Simulation summary

When P63/mmc Cr2AlC(10-10) on P63/mmc LaSeF(10-10), fit 2 is calculated with r2SCAN+rVV10, the closest atomic contact across the interface is 1.78 Å and the interfacial dipole energy is 0.792 eV.
We ran r2SCAN+rVV10 on a BAs(110) [F-43m]/SiC2N4(110) [Pn-3m] junction and found that its closest atomic contact across the interface is 1.45 Å and its interfacial dipole energy is 0.335 eV.
We ran r2SCAN+rVV10 on a SrBi2Ta2O9(100) [Cmc21]/LaAlO3(01-12) [R-3c] junction and found that its closest atomic contact across the interface is 2.12 Å.
We ran r2SCAN+rVV10 on a BaPd(111) [Cmcm]/TlAgTe(100) [Pnma] junction and found that its closest atomic contact across the interface is 2.72 Å and its interfacial dipole energy is -0.577 eV.
When Fm-3m Ag(110) on Cmcm InVO4(112) is calculated with r2SCAN+rVV10, the closest atomic contact across the interface is 2.26 Å and the interfacial dipole energy is -1.57 eV.
We ran r2SCAN+rVV10 on Fm-3m LaSe(100) on F-43m BeS(100) and found that its closest atomic contact across the interface is 2.20 Å and its interfacial dipole energy is -1.05 eV.
We ran r2SCAN+rVV10 on P-421c Pd4Se(001) on F-43m SiC(110) and found that its closest atomic contact across the interface is 2.04 Å and its interfacial dipole energy is -0.675 eV.
We ran r2SCAN+rVV10 on a HfSi2(010) [Cmcm]/SrY2O4(001) [Pnma] junction and found that its closest atomic contact across the interface is 1.73 Å and its interfacial dipole energy is 1.70 eV.
When Fm-3m CoSi2(110) on Pnma NdGaO3(100) is calculated with r2SCAN+rVV10, the closest atomic contact across the interface is 1.68 Å and the interfacial dipole energy is 0.318 eV.
We ran r2SCAN+rVV10 on a NdHg(100) [Pm-3m]/CdSiAs2(101) [I-42d] junction and found that its closest atomic contact across the interface is 2.64 Å and its interfacial dipole energy is -0.853 eV.
We ran r2SCAN+rVV10 on a NiSi2(111) [Fm-3m]/InGaAs2(100) [P-4m2] [zincblende (110)] junction and found that its closest atomic contact across the interface is 2.34 Å and its interfacial dipole energy is 0.0606 eV.
We ran r2SCAN+rVV10 on a TaSi2(0001) [P6422]/AlInAs2(100) [P-4m2] [zincblende (110)] junction and found that its closest atomic contact across the interface is 2.39 Å and its interfacial dipole energy is -0.400 eV.
When an Y5Si3(10-10) [P63/mcm]/AgAlO2(10-10) [P63/mmc] junction is calculated with r2SCAN+rVV10, the closest atomic contact across the interface is 2.09 Å and the interfacial dipole energy is -1.31 eV.
When a Ta(100) [Im-3m]/CaWO4(001) [I41/a] junction is calculated with r2SCAN+rVV10, the closest atomic contact across the interface is 1.96 Å and the interfacial dipole energy is 0.533 eV.
We ran r2SCAN+rVV10 on a Ni(100) [Fm-3m]/ScAlO3(100) [Pnma] junction and found that its closest atomic contact across the interface is 1.94 Å and its interfacial dipole energy is 1.31 eV.
We ran r2SCAN+rVV10 on an Au(100) [Fm-3m]/SrTiN2(001) [P4/nmm] junction and found that its closest atomic contact across the interface is 2.14 Å and its interfacial dipole energy is 2.85 eV.
When a Nb3Ge(111) [Pm-3n]/CsICl2(0001) [R-3m] junction, lattice match 2 is calculated with r2SCAN+rVV10, the closest atomic contact across the interface is 2.52 Å and the interfacial dipole energy is -1.60 eV.
When Fm-3m Pt(111) on Fddd Ag2SO4(001) is calculated with r2SCAN+rVV10, the closest atomic contact across the interface is 2.13 Å and the interfacial dipole energy is 0.0883 eV.
We ran r2SCAN+rVV10 on a NiAl(111) [Pm-3m]/InSe(0001) [P63/mmc] junction and found that its closest atomic contact across the interface is 2.28 Å and its interfacial dipole energy is 0.0390 eV.
When Pm-3m ScPt(110) on I-42d CdSnP2(110) is calculated with r2SCAN+rVV10, the closest atomic contact across the interface is 2.38 Å and the interfacial dipole energy is -0.704 eV.
We ran r2SCAN+rVV10 on Pm-3m ZrIr3(110) on P-42m AgIn5Se8(001) and found that its closest atomic contact across the interface is 2.46 Å and its interfacial dipole energy is -0.668 eV.
When a Pd3Sn(100) [Pm-3m]/Ba2SnO4(001) [I4/mmm] junction is calculated with r2SCAN+rVV10, the closest atomic contact across the interface is 2.38 Å and the interfacial dipole energy is 2.54 eV.
We ran r2SCAN+rVV10 on a Pr(0001) [P63/mmc]/Si2N2O(010) [Cmc21] junction and found that its closest atomic contact across the interface is 2.41 Å and its interfacial dipole energy is -0.929 eV.
We ran r2SCAN+rVV10 on P4/mmm FePt(100) on R-3c LaAlO3(10-14) and found that its closest atomic contact across the interface is 2.01 Å and its interfacial dipole energy is 0.156 eV.
When a Cu(110) [Fm-3m]/SrZn2P2(0001) [P-3m1] junction is calculated with r2SCAN+rVV10, the closest atomic contact across the interface is 2.31 Å and the interfacial dipole energy is 0.378 eV.
When Im-3m Ta(110) on I4/mcm SrS2(001) is calculated with r2SCAN+rVV10, the closest atomic contact across the interface is 2.43 Å and the interfacial dipole energy is -0.0978 eV.
We ran r2SCAN+rVV10 on Fm-3m PbSe(110) on I-43d Sc4C3(110) and found that its closest atomic contact across the interface is 2.26 Å.
We ran r2SCAN+rVV10 on Cmcm CaAg(010) on R-3c AlF3(0001) and found that its closest atomic contact across the interface is 2.17 Å and its interfacial dipole energy is -3.70 eV.
We ran r2SCAN+rVV10 on P-3m1 ZrTe2(0001) on P4mm PbTiO3(100) and found that its closest atomic contact across the interface is 3.18 Å and its interfacial dipole energy is -0.101 eV.
We ran r2SCAN+rVV10 on an Ag(111) [Fm-3m]/KBrO3(11-20) [R3m] junction and found that its closest atomic contact across the interface is 2.46 Å and its interfacial dipole energy is 0.810 eV.
We ran r2SCAN+rVV10 on an Al(110) [Fm-3m]/ZnCN2(110) [I-42d] junction and found that its closest atomic contact across the interface is 1.96 Å and its interfacial dipole energy is -0.761 eV.
When a Ta(110) [Im-3m]/ZnSe(110) [F-43m] junction is calculated with r2SCAN+rVV10, the closest atomic contact across the interface is 2.62 Å and the interfacial dipole energy is 0.793 eV.